Computed values

Within r2SCAN+rVV10 with HSE06 band edges, tetragonal PbTiO3(100)/tetragonal Hg2GeSe4(001) is found to have a valence-band offset (film minus the substrate) of -0.111 eV and a conduction-band offset (film minus the substrate) of 1.63 eV.
CaFe2O4-type SrY2O4(001)/cubic Si(111) was studied in r2SCAN+rVV10 with HSE06 band edges, where its valence-band offset (film minus the substrate) equals -3.94 eV and its conduction-band offset (film minus the substrate) equals 0.250 eV.
α-SrTa2O6(001)/tetragonal CuGaS2(110) was studied in r2SCAN+rVV10 with HSE06 band edges, where its valence-band offset (film minus the substrate) equals -2.39 eV and its conduction-band offset (film minus the substrate) equals 0.229 eV.
Within r2SCAN+rVV10 with HSE06 band edges, cubic GaAs(111)A/trigonal La2O3(0001), fit 2 is found to have a valence-band offset (film minus the substrate) of 3.26 eV and a conduction-band offset (film minus the substrate) of -0.707 eV.
cubic CaSe(100)/tetragonal BaHfN2(001) was studied in r2SCAN+rVV10 with HSE06 band edges, where its valence-band offset (film minus the substrate) equals 0.0613 eV and its conduction-band offset (film minus the substrate) equals 0.766 eV.
tetragonal AlInP2(001) [zincblende (100)]/hexagonal CuScO2(11-22), fit 4 was studied in r2SCAN+rVV10 with HSE06 band edges, where its valence-band offset (film minus the substrate) equals 0.669 eV and its conduction-band offset (film minus the substrate) equals -0.796 eV.
cubic LiCl(100)/monoclinic BiVO4(010) was studied in r2SCAN+rVV10 with HSE06 band edges, where its valence-band offset (film minus the substrate) equals -0.0605 eV and its conduction-band offset (film minus the substrate) equals 4.69 eV.
trigonal BaZnO2(10-10)/monoclinic PbTi3O7(001) was studied in r2SCAN+rVV10 with HSE06 band edges, where its valence-band offset (film minus the substrate) equals -0.294 eV and its conduction-band offset (film minus the substrate) equals 0.399 eV.
cubic Rb2S(110)/tetragonal CuInS2(110) was studied in r2SCAN+rVV10 with HSE06 band edges, where its valence-band offset (film minus the substrate) equals -0.870 eV and its conduction-band offset (film minus the substrate) equals 0.902 eV.
Within r2SCAN+rVV10 with HSE06 band edges, tetragonal FeGa3(001)/cubic RuTe2(100) is found to have a valence-band offset (film minus the substrate) of 0.382 eV and a conduction-band offset (film minus the substrate) of 0.602 eV.
Within r2SCAN+rVV10 with HSE06 band edges, hexagonal ZnO(11-20)/cubic AlAs(110) is found to have a valence-band offset (film minus the substrate) of -1.81 eV and a conduction-band offset (film minus the substrate) of -1.27 eV.
chalcopyrite MgGeAs2(110)/tetragonal Nd2O2Te(101) was studied in r2SCAN+rVV10 with HSE06 band edges (remark: 4f levels left out), where its valence-band offset (film minus the substrate) equals -0.452 eV and its conduction-band offset (film minus the substrate) equals -1.11 eV.